DFT results

## gaseous CF3Br, name: bromotrifluoromethane
r2SCAN-D4//ωB97X-D3(BJ) results
remark: not checked against measurements
EA_adiab: 1.00 eV
VDE of the anion: 2.95 eV

## gaseous TiF3(CO), name: carbonyltrifluorotitanium
ωB97M-V//ωB97X-D3(BJ) results
remark: not checked against measurements
EA_adiab: 1.80 eV

## gaseous V(NMe2)2, name: bis(dimethylamido)vanadium
ωB97M-V//ωB97X-D3(BJ) results
remark: not checked against measurements; a ground state's spin is unsure
EA_adiab: 0.32 eV
VDE of the anion: 0.72 eV

## gaseous BCl(OPh), name: chloro(phenoxo)boron
ωB97M-V//ωB97X-D3(BJ) results
remark: not checked against measurements
EA_adiab: 1.26 eV

## gaseous tBu, name: tert-butyl radical
B2GP-PLYP-D3(BJ)//ωB97X-D3(BJ) results
remark: the ion is at best metastable
EA_adiab: -0.14 eV

## gaseous Zr(iPr)(OMe)3, name: isopropyltrimethoxozirconium
r2SCAN-D4//ωB97X-D3(BJ) results
remark: not checked against measurements; the ion is at best metastable
EA_adiab: -0.27 eV
VDE of the anion: 0.72 eV

## gaseous C2HF5, name: pentafluoroethane
PBE0-D3(BJ)//ωB97X-D3(BJ) results
remark: not checked against measurements; the ion is at best metastable
AEA to a markedly elongated anion structure: -0.79 eV
VDE (pronounced bond lengthening in the anion): 2.60 eV

## gaseous Si(CF3)Cl2, name: dichloro(trifluoromethyl)silicon
PBE0-D3(BJ)//ωB97X-D3(BJ) results
remark: this method's mean absolute error is over its lab check's limit
EA_adiab: 2.89 eV